Calculated properties

[PBEsol] ordered Mg₀.₅Zn₀.₅Te in Cm, Cm order with 54% unlike pairs (remark: doubtful: it includes the strain energy of another functional's geometry): ΔE relative to the Cm ordered structure (58% unlike pairs) = 4.296 meV atom⁻¹